Computed values

When Ni2Se3 [R-3] (-1.5% biaxial strain in the (0001) plane, other dimensions held) is calculated with LAK, the density of states within about 0.2 eV of the Fermi level is 0.578 states/eV per atom.
When CoSn4 [Ccce] (on the lattice of AuSn4) is calculated with HISS, the density of states within about 0.2 eV of the Fermi level is 0.456 states/eV per atom.